DFT results

- (101̄0) Fe₃As surface (space group P6₃/mmc, #194), slab thickness = 13.0 Å: HSE06 magnetic moment 2.12 μB per atom
- Fe₁₃In₂Ga (space group Amm2, #38): PBEsol magnetic moment 1.88 μB per atom
- Ag₂MnSnBr₆ (space group R3̄, #148): PBEsol+SOC magnetic moment 0.50 μB per atom
- Co₃CuAl (space group P2/m, #10): PBEsol magnetic moment 0.73 μB per atom
- SrCa3FePtO8 (space group Amm2): r2SCAN magnetic moment 0.29 μB per atom
- YNiO₃ (yttrium nickelate) (space group Pnma, #62), (001) facet, slab thickness = 7.7 Å: PBEsol magnetic moment 0.20 μB per atom
- beta-nickel pyrophosphate: sX-LDA (remark: not the ground state) magnetic moment 0.36 μB per atom
- Fe4CoGa (space group P4/mmm), (110) surface, 8.1 Å film: r2SCAN magnetic moment 2.09 μB per atom
- Be₃Mn₄Si₃O₁₂Se (space group P4̄3n, #218): PBEsol (remark: not the ground state) magnetic moment 0.87 μB per atom
- FeB₄ (iron tetraboride) (space group P6₃/mmc, #194), (101̄0) facet, slab thickness = 9.9 Å: r2SCAN magnetic moment 0.28 μB per atom
- (112̄0) La₂NiTiO₆ surface (space group R3̄, #148), slab thickness = 11.1 Å: r²SCAN+rVV10 (remark: not the ground state) magnetic moment 0.20 μB per atom
- IrCo₂Ni, (112̄0)-oriented film, ca. 8 Å thick, outermost cobalt exchanged for ruthenium: r2SCAN (remark: doubtful: this method may have relaxed the cell to another structure than the given one) magnetic moment 1.29 μB per atom
- (101̄0) FePt₅ surface (space group P6̄2m, #189), slab thickness = 12.4 Å: HSE03 magnetic moment 0.96 μB per atom
- (101̄1) LaV₆Sn₆ surface (space group P6/mmm, #191), slab thickness = 4.2 Å: BLYP magnetic moment 0.14 μB per atom
- Fe2PtNi (space group I4/mmm), (100) surface, 7.3 Å film: HSE06 magnetic moment 1.93 μB per atom
- rock-salt uranium antimonide: PBEsol magnetic moment 1.31 μB per atom
- GdSi (space group Pnma), (010) surface, 5.8 Å film: PBEsol+SOC magnetic moment 3.64 μB per atom
- (101̄0) URuGa surface (space group P6̄2m, #189), slab thickness = 17.4 Å: BEEF-vdW magnetic moment 0.65 μB per atom
- monoclinic nickel tungstate: PBEsol (remark: not the ground state) magnetic moment 0.33 μB per atom
- full-Heusler Rh₂NiSn: LDA magnetic moment 0.21 μB per atom; vs expt.: saturation moment per atom = 0.15 μB (L2_1 Heusler, 4.2 K, in 66 kOe field)
- Co₂In₃ (space group P3̄m1, #164): PBEsol magnetic moment 0.14 μB per atom
- (112̄0) Fe₂Co₃Pd₃ surface (space group P3m1, #156), slab thickness = 6.6 Å: r2SCAN magnetic moment 1.61 μB per atom
- Sr₂VInAl₂S₈ (space group P4̄2m, #111): TASK magnetic moment 0.14 μB per atom
- (100) Cs₄RhO₄ surface (space group I4/m, #87), slab thickness = 17.2 Å: WC (remark: not the ground state) magnetic moment 0.33 μB per atom
- (110) MnCo₄Al₅ surface (space group P4/mmm, #123), slab thickness = 8.0 Å: PBEsol magnetic moment 0.25 μB per atom
- MgMnIn₄Se₇S (space group Cm, #8): PBEsol (remark: doubtful) magnetic moment 0.35 μB per atom
- Fe₅Rh, (100)-oriented film, ca. 13 Å thick, outermost iron exchanged for copper: r2SCAN magnetic moment 1.84 μB per atom
- (101) Ru₂CoAl₂ surface (space group I4/mmm, #139), slab thickness = 9.0 Å: PBEsol magnetic moment 0.44 μB per atom
- (100) VGa₃ surface (space group I4/mmm, #139), slab thickness = 3.7 Å: r²SCAN+SOC magnetic moment 0.66 μB per atom
- H2CoO2 (space group P-3m1): r²SCAN+rVV10 magnetic moment 0.60 μB per atom
- CdMn₂Br₆ (space group P3̄1m, #162): BEEF-vdW magnetic moment 1.11 μB per atom
- (110) FePtCu₂ surface (space group P4mm, #99), slab thickness = 3.8 Å: PBEsol magnetic moment 0.89 μB per atom